HSE06@PBE run on BiSbI6 (R3, No. 146), sheet, 2L finished: conduction band minimum below the vacuum level = 3.70 eV
HSE06@PBE run on KTlBr2 (P-3m1, No. 164), (11-20) slab, d_slab = 9.0 Å finished: ionisation energy = 6.15 eV
GGA-PBEsol run on YTaW4 (F-43m, No. 216) finished: formation energy per atom = 0.10 eV per atom
r²SCAN run on In3GaSb4 (Cm), (010) surface, 4.6 Å film (remark: doubtful: it includes the strain energy of another functional's geometry) finished: surface energy γ = 0.37 J/m^2
GGA-PBEsol run on Cd4SSeTe2 (Cm, No. 8), (010) slab, d_slab = 6.6 Å finished: conduction band minimum below the vacuum level = 4.00 eV
GGA-PBEsol run on Ga2NAs (P3m1, No. 156) finished: cell volume per atom = 16.6 A^3/atom
GGA-PBE run on stannite Cu2CdGeSe4 (I-42m) (remark: doubtful: it includes the strain energy of another functional's geometry) finished: formation energy per atom = -0.26 eV per atom
LDA run on NiAs-type CrTe (P63/mmc) finished: magnetic moment per atom = 1.93 μ_B/atom; vs experiment: saturation moment per atom 1.2 μB (hexagonal pyrrhotite structure, 0 K)